DFT results

Crystal, Case, Method, Remark, Result
gaseous tris(methylcyclopentadienyl)scandium (Sc(MeCp)3), "C atom (bonded to 3 C and Sc; one of 3 alike), isolated molecule", r²SCAN ΔSCF on r²SCAN+rVV10 geometries, "its lab check passed, but lacked some of these elements", binding energy Eb of the carbon 1s level with respect to the vacuum level on a scale anchored to one measured peak 289.69 eV; C 1s chemical shift referenced to the carbon atom bonded to 4 H in the free CH₄ molecule -1.15 eV; initial-state contribution to the carbon 1s chemical shift from carbon with 4 bonded hydrogen neighbours in CH₄ vapour 0.72 eV; core-hole screening part of the C 1s CLS relative to C coordinated to 4 H in an isolated CH₄ molecule -1.87 eV
clean C54 TiSi₂(001) surface, "C atom (in C4H10N; bonded to 3 H and C, and to Ti of the surface) of reacted Ta(NtBu)(NEt2)3 (split into C12H29N3Ta (on Si and Ti) and C4H10N (on Si and Ti)), adsorbed at a surface density of 0.64 × 10¹⁴ per cm²", r²SCAN ΔSCF on r²SCAN+rVV10 geometries, "its lab check passed, but had no case like this; the thin slab distorts; the surface is metastable, as it has a lower form; other products may be lower", C 1s XPS peak position on a Fermi-referenced binding-energy scale calibrated with one measured line 285.30 eV